| compound | symmetry | system | method | remark | result |
|---|---|---|---|---|---|
| calcium-doped Hf0.75Zr0.25O2, monoclinic P21/c polymorph, 6.25% cation-site substitution, 3.12% of O sites vacant as compensation | - | zero stress, one Hf23Zr7Ca2O62 special quasirandom structure (SQS) | r2SCAN | not checked against measurements | shortest edge of the pseudocubic cell 5.138 Å; middle edge of the pseudocubic cell 5.209 Å; longest edge of the pseudocubic cell 5.314 Å |
| (101)-oriented alpha-cristobalite SiO2 with 4.9 Q3 Si-OH surface sites per nm² | - | loss peak (mostly the antisymmetric Si-O stretch of O bonded to two Si) in the infrared difference spectrum (after less before, reacting groups only, field normal to the surface, 20 cm-1 line width) of the step O-SiMe3* + HfCl4 → O-HfCl3* + SiMe3Cl (earlier: SiMe3(NMe2) binds at O-H and loses NMe2 as HNMe2), cell area 1.6 nm² | r²SCAN+rVV10 | such values missed their lab check in r2SCAN+rVV10; the product may have lower forms | harmonic wavenumber 1085 cm-1 |
| CHCCH adsorbed on Al/Ru-terminated RuAl(110) | - | - | optB88-vdW//rev-vdW-DF2 | the same calculation in rev-vdW-DF2 missed its lab check | formation energy (against CH4(g) and H2(g)) 3.70 eV |
| bare α-Al2O3 (0001) substrate | - | surface Al atom (bonded to 3 O, and to Cl of the adsorbate; 0.3 Å above the adsorbate-free surface's top heavy atom) beside intact adsorbed WOCl4, coverage 0.73 × 10¹⁴ cm⁻² | HSE06 ΔSCF on r²SCAN+rVV10 geometries | its lab check passed, but had no case like this; partly dissociated, with a bond stretched by over 18%; its calibration, in a metal, may not carry over; at best metastable, as a reacted form is lower; a bond of the surface opens | core-level Al 2p3/2 binding energy (from the vacuum level of the adsorbate-free surface, calibrated to one measured line) 78.83 eV |
| gas-phase insertion Mo((CH3)3CN)2Cl2 + SiF2 → Mo((CH3)3CN)2(SiClF2)Cl | - | - | ωB97X-D3(BJ) | - | Mo-Cl distance (reacting bond in the first reactant) 2.29 Å; Mo-Cl Mayer bond order (reacting bond in the first reactant) 0.93; Hirshfeld charge on the Mo in the first reactant 0.70 e |
| near-interface sulfur vacancy in the hBN/monolayer MoS2 heterostructure | - | distance 1.5 Å from interface 2 into the MoS2 monolayer, site bonded to 3 Mo atoms | HSE06+D3(BJ) | one site in one model; one charge is only metastable; includes a wider rearrangement of the stack; not converged with the cell's size; a broken-symmetry spin state; this method missed its lab check | mass-weighted displacement ΔQ between the charge states (-1/-2) 1.3 amu^½ Å |
| Ti2AlC | P6_3/mmc | vacancy-assisted Mg migration, substituting for Al, as a complex with a vacant Al site | RPBE on r²SCAN geometries | the same calculation in r2SCAN missed its lab check | activation energy of diffusion at a fixed vacancy concentration 0.79 eV |
| OH/NH-terminated β-Si3N4(0001) (6.0 OH/nm², 6.0 NH/nm²) | - | etch step (*N)SiF3 + HCl(g) → *NH + SiClF3(g) (HCl breaking the last Si-N back bond; once the site has reacted with 2 HF), 1.50 nm² surface cell | r²SCAN+rVV10 | this method missed its lab check on barriers; a higher saddle may lie on the way; a proton is already shared or passed in the adsorbed state; other bonds change too; the reference surface relaxed to a lower form; the surface is metastable, as it has a lower form | activation barrier (from the adsorbed state) 1.51 eV |
| the reaction HBr* → Br* + H* on Si-terminated Mo3Si(110) precovered with 7.4 Br per nm² | - | 1.35 nm² cell | optB88-vdW//rev-vdW-DF2 | not checked against measurements | reaction energy (each species adsorbed separately) 0.03 eV |
| zinc-blende GaAs | F-43m | Ga on As's site next to Se on As's site, charge -1, atom: Ga with 4 Ga at 2.35 to 2.37 Å, part of the defect | PBEsol ΔSCF on r²SCAN geometries | such values missed their lab check, which had only other elements; one k-point can split like atoms by about 0.3 eV | core-level Ga 2p binding-energy shift (relative to the perfect crystal) -1.73 eV |
| adsorbate-free Rh(111) | - | Si atom (in SiH; bonded to H, and to 3 Rh of the surface) of the adsorbed product of the step SiH2Cl* → SiH2* + Cl* (earlier: SiH2Cl2 dissociates at its bond to Cl), coverage 1.01 × 10¹⁴ cm⁻² | PBEsol ΔSCF on r²SCAN+rVV10 geometries | not checked against measurements; the product may have lower forms | core-level Si 2p3/2 binding-energy shift (relative to Si bonded to 2 H and 2 Cl in gaseous SiH2Cl2, after adding the adsorbate-free surface's work function) -4.23 eV |
| an adatom of Ca on free-standing monolayer 2H-WSe2 | - | - | HSE06 | lacks dispersion, which matters here; not checked against measurements | formation energy when neutral (from fcc Ca) 1.39 eV |
| Ba-doped, O-deficient tetragonal Hf0.25Zr0.75O2 (P42/nmc) with Ba on 6.25% of cation sites and compensating vacancies on 3.12% of O sites | - | zero stress, one Zr23Hf7Ba2O62 special quasirandom structure (SQS) | r²SCAN+rVV10 | the tetragonal cell is distorted, and is tetragonal only on average | mean Bader charge of Ba 1.54 e |
| bare Ag(111) substrate | - | ordered monolayer of the thiol C11H25NS (R-SH → RS* + ½ H2, R = 11-aminoundecyl), Γ = 4.63 molecules nm⁻², 1/cell | rev-vdW-DF2 | this kind of calculation missed its lab check; without the metal adatoms that real thiolates bind | monolayer thickness (from the uncoated surface's top atom to the molecules', not counting H) 14.3 Å |
| Mg3CdTe4 | P-43m | Cu_Mg defect, alloy with ordered site occupancies | r²SCAN+rVV10 with HSE06 band edges | this method missed its lab check on levels | zero phonon line (electron capture at charge 0) 1.83 eV; relaxation energy (electron capture at charge 0) 0.21 eV; mean phonon energy (electron capture at charge 0) 22 meV; lower bound on the Huang Rhys factor (electron capture at charge 0) 9.7; classical barrier to nonradiative capture (electron capture at charge 0) 3.13 eV; emission width at 300 K (electron capture at charge 0) 0.25 eV |
| the reaction O3* → O2* + O* on Ir(111) precovered with 5.8 O per nm² | - | 1.03 nm² cell | harmonic transition-state theory on rev-vdW-DF2 | this method missed its lab check on clean surfaces' barriers; any barrier to entering the layer is left out; no saddle was found on the path | log10 of the reaction probability per collision from the gas (300 °C, if the layer doesn't block it) 0.0 |